DFT results

r²SCAN+rVV10 run on a shorted capacitor of wurtzite Zn0.67Mg0.33O (0001) between Ti-ended TiC(111) electrodes, 8 cation planes thick, ordered alloy with zigzag chains of the rarer cation, rock-salt TiC strained to fit the film, single domain, at the interface that the polarization points away from (remark: not checked against measurements; the electrode is strained by up to 6.1%; an interface reacted) finished: interfacial Mg–Ti contact density (Mg in the film, Ti in the electrode) = 11.0 per nm², length of the shortest contact between magnesium in the film and titanium in the electrode = 3.27 Å, mean contact distance d(Mg_film–Ti_electrode) = 3.27 Å